A neutral N(i) center in CaF2 [Pnma, No. 62] (supercell size: 48 atoms, chemical potential limit: Ca-rich) was studied in r2SCAN, where its E_form equals 6.67 eV. A neutral Ti(Ni) center in TiNi2Al [P63/mmc, No. 194] (32-atom cell, μ_i = μ_i(pure element)) was studied in AM05 (remark: doubtful: it includes the strain energy of another functional's geometry), where its E_form equals 1.99 eV. A neutral Ge-on-Se antisite in PtGeS2Se [C2/m] (30-atom cell, from the pure elements) was studied in r2SCAN+rVV10, where its E_form equals 1.72 eV. A neutral H(i) center in RhPd8 [I4/mmm, No. 139] (supercell size: 27 atoms, chemical potential limit: Rh-rich) was studied in r2SCAN+SOC (remark: doubtful: it includes the strain energy of another functional's geometry), where its E_form equals -0.03 eV. Within BEEF-vdW, a neutral V(Ga) center (5-fold site) in Y2AuCu4Ga3 [P-4m2, No. 115] (30-atom cell, μ_i = μ_i(pure element)) (remark: doubtful: it includes the strain energy of another functional's geometry) is found to have an E_form of 0.46 eV. Within SevenNet-l3i5+D3(BJ) (machine-learned potential), a neutral I(Cl) center in NbSe2ICl [P-1, No. 2] (30-atom cell, μ_i = μ_i(pure element)) is found to have an E_form of 0.76 eV. A neutral O interstitial in KTaN2 [I-42d] (32-atom cell, from the pure elements) was studied in PBEsol, where its E_form equals -0.71 eV. A neutral V(Mo) center (next to 8 Mo) in Mo8Ru [I4/mmm, No. 139] (supercell size: 27 atoms, chemical potential limit: Ru-rich) was studied in r2SCAN, where its E_form equals 2.72 eV. A neutral V(La) center in LaHCl2 [R3m, No. 160] (28-atom cell, μ_i = μ_i(pure element)) was studied in r2SCAN+D3(BJ) (remark: doubtful: it includes the strain energy of another functional's geometry), where its E_form equals 8.97 eV. A neutral Co(V) center in V6RhCo [Pm-3, No. 200] (32-atom cell, μ_i = μ_i(pure element)) was studied in BEEF-vdW (remark: doubtful: it includes the strain energy of another functional's geometry), where its E_form equals 0.38 eV. A neutral V(Cr) center in Mn2Cr3GaS8 [R-3m, No. 166] (28-atom cell, μ_i = μ_i(pure element)) was studied in PBEsol, where its E_form equals 3.35 eV. A neutral Mg vacancy in Mg6GaO8 [Fm-3m] (30-atom cell, from the pure elements) was studied in LDA (remark: doubtful: it includes the strain energy of another functional's geometry), where its E_form equals 9.39 eV.